Computed values

* monoclinic MgMn₂Hg₂Te₅ (Cm, #8): WC calculated band gap 0.4 eV
* Zn2Sb2O7 (C2/m), +2.4% uniaxial strain along [001]: WC calculated smallest direct gap 1.953 eV